Calculations on Ca6SnSiO2 (space group I4/mmm) with HSE06 (remark: doubtful: it includes the strain energy of another functional's geometry) yield a formation energy referenced to the Pnma phases of Ca$_{3}$SiO and Ca$_{3}$SnO of 11.38 meV/atom.